When HgAg<sub>2</sub>GeTe<sub>3</sub>S (P1) is calculated with hybrid DFT (HSE06), the theoretical electronic band gap is 1.08 eV.